Formula; Space group; Method; Result
IrCaO₃; P2₁/c, No. 14; r2SCAN; "rigidity modulus 75 GPa; Young modulus 191 GPa"
La₃LiSiS₇; P6₃, No. 173; r2SCAN+rVV10; "rigidity modulus 36 GPa; Young modulus 93 GPa"
Sn₂Mg₄Te₃I₆; P3̄m1, No. 164; r2SCAN+rVV10; "rigidity modulus 12 GPa; Young modulus 31 GPa"
V₂Zn₂Cu₃CaO₁₂; Pn3̄, No. 201; r2SCAN; "rigidity modulus 93 GPa; Young modulus 241 GPa"
HfCd₂PbO₆; P2₁/c, No. 14; r2SCAN; "rigidity modulus 69 GPa; Young modulus 181 GPa"
GaZn₂Ta; I4/mmm, No. 139; r2SCAN; "rigidity modulus 46 GPa; Young modulus 124 GPa"
In2Mo4N3; P-6m2; r2SCAN; "rigidity modulus 114 GPa; Young modulus 288 GPa"
HoVO4; I41/amd; r2SCAN+rVV10; "rigidity modulus 56 GPa; Young modulus 151 GPa"
PbAs2O6; C2/c; r2SCAN; "rigidity modulus 17 GPa; Young modulus 45 GPa"
AlZnPt₂; P4/mmm, No. 123; r2SCAN; "rigidity modulus 82 GPa; Young modulus 218 GPa"
Ga₁₁Os₂₀Hf₁₄; I4/m, No. 87; r2SCAN; "rigidity modulus 129 GPa; Young modulus 325 GPa"
TaAs₂; C2/m, No. 12; r2SCAN; "rigidity modulus 106 GPa; Young modulus 255 GPa"
Ga2Nb11O18; P-1; r2SCAN; "rigidity modulus 73 GPa; Young modulus 187 GPa"
Cu₃S₂; R32, No. 155; r2SCAN; "rigidity modulus 26 GPa; Young modulus 72 GPa"
Nd₅CSe₄; C2/m, No. 12; r2SCAN; "rigidity modulus 46 GPa; Young modulus 115 GPa"
Ti3Pt2C2; R-3m; r2SCAN; "rigidity modulus 93 GPa; Young modulus 246 GPa"
PtCo₂; C2/m, No. 12; r2SCAN; "rigidity modulus 82 GPa; Young modulus 220 GPa"
HfSrBaGeO₆; F4̄3m, No. 216; r2SCAN; "rigidity modulus 112 GPa; Young modulus 279 GPa"
Pt₃NiW₂; Pmma, No. 51; r2SCAN; "rigidity modulus 138 GPa; Young modulus 360 GPa"
Bi₂Ge₃Se₆; C2/m, No. 12; r2SCAN+D4; "rigidity modulus 16 GPa; Young modulus 38 GPa"
Zn₂Cd₂MgSe₅; I4̄m2, No. 119; r2SCAN+rVV10; "rigidity modulus 19 GPa; Young modulus 52 GPa"
Hf₇MgC₄N₄; R3m, No. 160; LDA; "rigidity modulus 196 GPa; Young modulus 470 GPa"
La₄Ge₄O₅N₆; P2₁3, No. 198; PBEsol; "rigidity modulus 39 GPa; Young modulus 105 GPa"
Al₂Ga₂CuLi₃Ge₈N₁₆; P1, No. 1; r2SCAN; "rigidity modulus 104 GPa; Young modulus 258 GPa"
ordered ScSb₀.₂₅As₀.₇₅; Pm3̄m, No. 221; r2SCAN+rVV10; "rigidity modulus 56 GPa; Young modulus 137 GPa"
TaPd5Te; P4/mmm; PBEsol; "rigidity modulus 43 GPa; Young modulus 117 GPa"
L21 AlAu₂Sc; -; LDA; "rigidity modulus 25 GPa; Young modulus 71 GPa"
HfTa2Co2CuInSn2; P3m1; r2SCAN; rigidity modulus 86 GPa
Zn₂SbN₃; Cc, No. 9; r2SCAN+rVV10; "rigidity modulus 68 GPa; Young modulus 178 GPa"
Be₃ZnLiAsTe₃; P3m1, No. 156; r2SCAN; "rigidity modulus 29 GPa; Young modulus 74 GPa"
SiSe2; P-3m1; r2SCAN+rVV10; "rigidity modulus 27 GPa; Young modulus 67 GPa"
Nb₁₄Sc₂Ba₅O₂₃F₂; I4/mmm, No. 139; r2SCAN; "rigidity modulus 97 GPa; Young modulus 242 GPa"